1. Ni3Bi2Te2, (001)-oriented film, film thickness ~12 Å, plane indexed on the ordered lattice, As replacing the outermost Bi atoms: DFT (PBEsol) D(E) averaged from about 0.2 eV below to about 0.2 eV above E_F 0.642 states/eV per atom
2. TaW6 (R-3, No. 148), (10-10) face, 10.3 Å slab: r²SCAN+D3(BJ) D(E) averaged from about 0.2 eV below to about 0.2 eV above E_F 0.632 states/eV per atom
3. NbCo (Pnma, No. 62), (0 0 1) face, 7.5 Å slab: DFT (PBEsol) D(E) averaged from about 0.2 eV below to about 0.2 eV above E_F 0.971 states/eV per atom
4. BaNi2Ge (R-3m), (11-20) surface, 8.2 Å film: r2SCAN meta-GGA (remark: doubtful) D(E) averaged from about 0.2 eV below to about 0.2 eV above E_F 0.785 states/eV per atom
5. SrNiGeN (P4/nmm, No. 129), (1 0 0) face, 7.5 Å slab: MGGAC D(E) averaged from about 0.2 eV below to about 0.2 eV above E_F 0.176 states/eV per atom
6. InTeS2 (R-3m, No. 166), (10-10) face, 10.9 Å slab: BLYP D(E) averaged from about 0.2 eV below to about 0.2 eV above E_F 0.172 states/eV per atom
7. SnTe3 (P4/nmm, No. 129), (1 0 0) face, 4.4 Å slab: PBEsol+D3 (remark: doubtful) D(E) averaged from about 0.2 eV below to about 0.2 eV above E_F 0.267 states/eV per atom
8. SrZrPd2 (P4/mmm, No. 123): HISS D(E) averaged from about 0.2 eV below to about 0.2 eV above E_F 0.529 states/eV per atom, average Fermi velocity 4.862 10⁵ m/s
9. CaCoSi (P4/nmm, No. 129), (1 0 0) face, 13.5 Å slab: r2SCAN meta-GGA D(E) averaged from about 0.2 eV below to about 0.2 eV above E_F 0.734 states/eV per atom
10. TaMo6 (I4/mmm): HSE06 hybrid DFT D(E) averaged from about 0.2 eV below to about 0.2 eV above E_F 0.344 states/eV per atom
11. TiPt (Pnma, No. 62), (0 0 1) face, 5.4 Å slab: DFT (PBEsol) D(E) averaged from about 0.2 eV below to about 0.2 eV above E_F 0.865 states/eV per atom
12. YTaAl (P4/nmm), (100) surface, 8.1 Å film: DFT (PBEsol) D(E) averaged from about 0.2 eV below to about 0.2 eV above E_F 1.070 states/eV per atom
13. GdPt2Ge2 (P4/nmm, No. 129), (1 0 0) face, 8.5 Å slab: r2SCAN meta-GGA D(E) averaged from about 0.2 eV below to about 0.2 eV above E_F 0.353 states/eV per atom, spin polarisation near the Fermi level 7.60 %, maximum local spin moment 7.096 μB
14. Ba2PtPdGa6 (R-3m): r2SCAN meta-GGA D(E) averaged from about 0.2 eV below to about 0.2 eV above E_F 0.233 states/eV per atom
15. SrAu4ZnIn, (100) film, about 7 Å thick: GAM D(E) averaged from about 0.2 eV below to about 0.2 eV above E_F 0.354 states/eV per atom
16. L12 TiIr3 (Pm-3m, No. 221), (3 1 1) face, 6.9 Å slab: DFT (PBEsol) D(E) averaged from about 0.2 eV below to about 0.2 eV above E_F 0.994 states/eV per atom